Simulation summary

r²SCAN predicts that Ta5Mo4Ni [P4/mmm] has a plasma frequency of 4.75 eV, a rms Fermi velocity of 4.66 ×10⁵ m/s, a resistivity times mean free path of 11.7 ×10⁻¹⁶ Ω m², a lowest plasma frequency of 3.65 eV, a highest plasma frequency of 5.22 eV and a resistivity times mean free path along best axis of 9.65 ×10⁻¹⁶ Ω m².
r²SCAN predicts that Sc$_4$CP$_2$ [#55] has a field gradient Vzz (C) of -1.42 ×10²¹ V/m², a field gradient's asymmetry (C) of 0.73, a field gradient Vzz (P) of 2.44 ×10²¹ V/m² and a field gradient's asymmetry (P) of 0.12.
r²SCAN predicts that Sc$_2$MgZrO [#123] has an energy of formation of -1.25 eV per atom.
r2SCAN+rVV10 gives Rb$_4$CdCl$_6$ [#167] an energy above hull of 0.0 meV/atom, a cohesive energy of 3.23 eV/atom and a density of 3.26 g/cm³.
r2SCAN+rVV10 predicts that La4 P1 Si1 Te2 [P2/m] has an energy of formation of -1.65 eV per atom.
r2SCAN+rVV10 predicts that C$_{18}$H$_{15}$ClN$_2$O$_2$S [#2] has an electron density of states mass of 5.2 m_e, an effective density of conduction states at 300 K of 2.9e+20 per cm³, a distance to the next conduction band of 0.05 eV, a hole mass of 6.3 m_e, a hole density of states mass of 8.7 m_e and an effective density of valence states at 300 K of 6.5e+20 per cm³.
r2SCAN+U gives SrZnCo2F8 [P2/m] a quadrupole coupling size (Zn) of 7.98 MHz, a highest NQR line (Zn) of 2.29 MHz, a field gradient Vzz (Co) of 7.69 ×10²¹ V/m², a field gradient's asymmetry (Co) of 0.97, a quadrupole coupling size (Co) of 78.1 MHz and a highest NQR line (Co) of 15.0 MHz.
r²SCAN predicts that Ag$_4$ZnGa$_5$ [#12] has a field gradient Vzz (Zn) of -2.48 ×10²¹ V/m², a field gradient's asymmetry (Zn) of 0.12, a quadrupole coupling size (Zn) of 7.32 MHz and a highest NQR line (Zn) of 2.19 MHz.
r²SCAN gives Sc2Cu3 [Cmce] a width of hyperbolic range of 0.00 eV and a mean interband ε2 from 800 to 2500 nm of 49.
r²SCAN predicts that Y$_5$SeS$_5$ [#12] has an elastic constant (C44) of 30.1 GPa, an elastic constant (C55) of 63.3 GPa, an elastic constant (C66) of 30.9 GPa, an elastic constant (C15) of -19.3 GPa, an elastic constant (C25) of 1.3 GPa and an elastic constant (C35) of 24.4 GPa.
r²SCAN predicts that Ca$_2$AgZn$_3$Ge$_4$ [#115] has a states at the Fermi level of 0.25 per eV per atom.
r²SCAN predicts that Ti3Ta2Al3 [Immm] has a states at Fermi level with spin-orbit coupling of 0.72 per eV per atom and a cohesive energy with spin-orbit coupling of 5.28 eV/atom.
r2SCAN+rVV10 predicts that Tl$_2$InUS$_4$ [#10] has an electrons per atom (filled shells, Tl 6s) of 1.9, a band centre from the Fermi level (filled shells, Tl 6s) of -5.68 eV, an electrons per atom (filled shells, Tl 6p) of 0.9, an electrons per atom (filled shells, In 5s) of 1.0, a band centre from the Fermi level (filled shells, In 5s) of -6.60 eV and an electrons per atom (filled shells, In 5p) of 1.4.
r²SCAN gives Ca$_2$Cu$_2$Al [#15] a shear modulus of 23.8 GPa, a Young's modulus of 62.1 GPa, a Poisson ratio of 0.30, a density of 3.69 g/cm³, a hydrostatic bulk modulus of 52.4 GPa and a universal anisotropy index of 0.50.
r²SCAN predicts that Y6Fe2Bi [Immm] has a mean Bader charge (Y) of 1.04 e, a mean Bader charge (Fe) of -2.07 e and a mean Bader charge (Bi) of -2.10 e.
r²SCAN predicts that CaLa$_2$MgCo [#123] has an energy of formation of 0.00 eV per atom.
r2SCAN+rVV10 gives SrTeO3 [R-3] an electron mass (in the ab plane) of 1.3 m_e and an electron mass (along c) of 4.1 m_e.
r²SCAN gives NbMo [#65] a volume of 16.7 Å³ per atom.
r2SCAN shifted to the HSE06 gap gives Cd6SnO8 [Fm-3m] a refractive index at long wavelengths of 2.11, an electronic permittivity of 4.46, a refractive index at 589 nm of 2.22, an onset of direct absorption at 1 per μm of 2.88 eV, a calculated onset above band gap of 1.44 eV and an onset of direct absorption at 10 per μm of 3.34 eV.
HSE predicts that Ba$_2$Tb$_2$Mn$_4$O$_{11}$ [#72] (remark: 4f levels left out) has a calculated least direct gap of 3.11 eV.
r2SCAN+rVV10 shifted to the HSE06 gap gives Ag$_2$HgSiTe$_4$ [#121] a refractive index at long wavelengths of 3.29, an electronic permittivity of 10.8, a refractive index at 589 nm of 3.49, a birefringence at long wavelengths of 0.062, a birefringence at 589 nm of 0.544 and an onset of direct absorption at 1 per μm of 0.72 eV.
r²SCAN predicts that Sr$_2$Pt$_4$InSb$_3$ [#115] has an interband ε2 (3 eV) of 6.8 and an interband ε2 (5 eV) of 6.8.
r²SCAN predicts that Ti$_4$CrIr$_3$ [#123] has an interband ε2 (0.5 eV) of 61, an interband ε2 (0.75 eV) of 43, an interband ε2 (1 eV) of 35, an interband ε2 (1.25 eV) of 28, an interband ε2 (1.5 eV) of 27 and an interband ε2 (2 eV) of 23.
r²SCAN gives Ba$_2$CuO$_3$ [#71] an elastic constant (C11) of 136 GPa, an elastic constant (C12) of 59.7 GPa, an elastic constant (C13) of 63.3 GPa, an elastic constant (C22) of 152 GPa, an elastic constant (C23) of 64.1 GPa and an elastic constant (C33) of 163 GPa.
r²SCAN gives Ag$_2$AuIn [#216] a states at the Fermi level per eV per atom of its element (Ag 4d) of 0.047, a states at the Fermi level per eV per atom of its element (Au 5d) of 0.078, a states at the Fermi level per eV per atom of its element (In 5s) of 0.12 and a states at the Fermi level per eV per atom of its element (In 5p) of 0.46.
r2SCAN+U predicts that brownmillerite Ca$_2$MnGaO$_5$ [#62] has an electrons per atom (filled shells, O 2p) of 5.2 and a band centre from the Fermi level (filled shells, O 2p) of -3.50 eV.
r²SCAN predicts that YRuSi$_3$ [#107] (remark: metallic, and in good metals electrons carry most of the heat) has a bulk over shear modulus of 2.24, a longitudinal sound speed of 6.20 km/s, a transverse sound speed of 3.28 km/s, a mean sound speed of 3.67 km/s, a Debye temperature of 425 K and a minimum lattice thermal conductivity of 1.1 W/(m K).
r2SCAN+U predicts that MgCr$_2$Ge$_4$O$_{12}$ [#5] has an energy above hull of 59 meV/atom and a density of 4.53 g/cm³.
r²SCAN gives V6SnSi [Pm-3] a reflectance (450 nm) of 56 %, a reflectance (550 nm) of 56 %, a reflectance (633 nm) of 62 % and a reflectance (650 nm) of 62 %.
r2SCAN shifted to the HSE06 gap predicts that AgOsCl6 [P42/m] has a refractive index at 589 nm (across c) of 3.49 and a refractive index at 589 nm (along c) of 2.44.
r²SCAN predicts that MnZn$_{15}$ [#187] has a net moment of 0.21 μB per atom.
r2SCAN+rVV10 gives Cs$_2$GeI$_2$Br$_2$ [#139] a band centre from the valence band top (filled shells, I 5p) of -2.62 eV, an electrons per atom (filled shells, Br 4p) of 5.6 and a band centre from the valence band top (filled shells, Br 4p) of -2.48 eV.